Simulation summary

compound, space group, case, theory, remark, result
WSi2, I4/mmm, "W migration by the vacancy mechanism, self-diffusion", r2SCAN meta-GGA, not checked against measurements; a structure wasn't relaxed in its final electronic state; activation energies built on it missed their lab check, migration barrier (within the (001) plane) 7.20 eV; upper bound on the migration barrier (in all three dimensions) 9.98 eV
zinc-blende GaP, -, "Cu_i migration, path: the lowest for long-range travel, charge +1", GGA-PBEsol, not checked against measurements, migration barrier 0.47 eV; migration volume (positive if pressure raises the barrier) -0.7 Å³; slope of the migration barrier with tensile biaxial strain in the (001) plane 4 meV/%; slope of the migration barrier with tensile strain under uniaxial stress along [110] (minimum over orientations) -2 meV/%; slope of the migration barrier with tensile strain under uniaxial stress along [110] (maximum over orientations) 7 meV/%
single Si vacancy at the mixed Hf/Si-terminated HfSi(001) surface (FeB type), -, "lowest-energy termination, no surface reconstruction", GGA-PBEsol, the same calculation in r2SCAN missed its lab check on pure metals' adatoms; this ideal face wouldn't be stable in equilibrium, "migration barrier (along [010]) 2.48 eV; activation energy of diffusion, formation plus migration (along [010], stoichiometric crystal at 300 °C) 4.24 eV; migration barrier (across [010]) 2.94 eV; activation energy of diffusion, formation plus migration (across [010], stoichiometric crystal at 300 °C) 4.69 eV"
diffusion of the Ge interstitial or interstitialcy along the Σ5 (210)[001] symmetric tilt grain boundary in diamond-cubic Si, -, charge state 0, DD-PBE0, not checked against measurements, "migration barrier (along [001]) 0.76 eV; migration barrier (along [1-20]) 1.01 eV; migration barrier in the easiest direction minus the bulk's 0.21 eV; migration barrier in the easiest direction minus the bulk's, plus the segregation energy -1.15 eV"
tetragonal Hf2Si, I4/mcm, Hf on Si's site paired with one Si vacancy, GGA-PBEsol, the same calculation in r2SCAN missed its lab check on diffusion in compounds; a lower path may exist, "migration barrier (in the basal plane) 5.73 eV; activation energy of diffusion, formation plus migration (in the basal plane, stoichiometric crystal at 300 °C) 10.97 eV"
w-AlN, -, "Hf_i migration, path: the lowest for long-range travel within one plane, charge +2", GGA-PBEsol, not checked against measurements, migration barrier 2.24 eV
tetragonal MoSi2, I4/mmm, "tungsten diffusing by the vacancy mechanism, substitutional on the Mo site, paired with V_Mo", r2SCAN meta-GGA, not checked against measurements; a structure wasn't relaxed in its final electronic state; activation energies built on it missed their lab check, migration barrier (within the (001) plane) 6.81 eV; upper bound on the migration barrier (in all three dimensions) 9.02 eV; top of the highest hop in which the guest moves (above the lowest guest-vacancy pair) 6.81 eV
adsorbed silicon atom on the Ni/Si-terminated (110) facet of Ni3Si in the cubic L1_2 phase, -, "lowest-energy termination, no surface reconstruction", GGA-PBEsol, the same calculation in r2SCAN missed its lab check on pure metals' adatoms, "migration barrier (along [001]) 1.15 eV; activation energy of diffusion, formation plus migration (along [001], stoichiometric crystal at 300 °C) 2.26 eV"
the Ir adatom on fcc Ir(100), -, ideal cut, RPBE, the same calculation in r2SCAN missed its lab check, "migration barrier 0.50 eV; activation energy of diffusion, formation plus migration 1.17 eV"
orthorhombic Cu3Al, Pmmn, "Va_Cu center, axes labelled so that a is shorter than b", r2SCAN meta-GGA, this method missed its lab check on diffusion in compounds, "migration barrier (along a) 0.93 eV; activation energy of diffusion, formation plus migration (along a, stoichiometric crystal at 300 °C) 1.92 eV; migration barrier (along b) 0.90 eV; activation energy of diffusion, formation plus migration (along b, stoichiometric crystal at 300 °C) 1.89 eV; migration barrier counted from the lowest metastable state on its path (along b) 0.84 eV; migration barrier (along c) 0.95 eV"
cubic RuAl, Pm-3m, "cobalt diffusing by the vacancy mechanism, substitutional on the Ru site, paired with V_Ru", optB86b-vdW on r2SCAN geometries, not checked against measurements; an upper bound; activation energies built on it missed their lab check, migration barrier (in all three dimensions) 2.16 eV; top of the highest hop in which the guest moves (above the lowest guest-vacancy pair) 2.16 eV
β-Si3N4, P63/m, "S migration by the vacancy mechanism, path: the lowest for long-range travel, on N's site, paired with a vacancy of N, charge +2", HSE06 hybrid DFT, not checked against measurements, migration barrier 5.23 eV
zircon (ZrSiO4), -, "H_i migration, path: the lowest for long-range travel along one line, charge +1", r2SCAN meta-GGA, not checked against measurements, migration barrier 0.37 eV; migration volume (positive if pressure raises the barrier) -0.2 Å³; slope of the migration barrier with tensile biaxial strain in the (001) plane 16 meV/%; slope of the migration barrier with tensile strain under uniaxial stress along [100] (minimum over orientations) 7 meV/%; slope of the migration barrier with tensile strain under uniaxial stress along [100] (maximum over orientations) 8 meV/%
monoclinic HfZrO4, Pc, "K_i migration, an ordered alloy, path: the lowest for long-range travel along one line, charge +1", r2SCAN meta-GGA, not checked against measurements, migration barrier 1.65 eV
Ti5Si3, P63/mcm, interstitial Si, RPBE, the same calculation in r2SCAN missed its lab check on diffusion in compounds; uses lower magnetic states in which it wasn't relaxed, "migration barrier (along c) 2.37 eV; activation energy of diffusion, formation plus migration (along c, stoichiometric crystal at 300 °C) 3.84 eV"
HfO2, Pca21, "N migration by the vacancy mechanism, path: the lowest for long-range travel along one line, on O's site, paired with a vacancy of O, charge -1", r2SCAN meta-GGA, a change of spin could lower the barrier; not checked against measurements, migration barrier 2.71 eV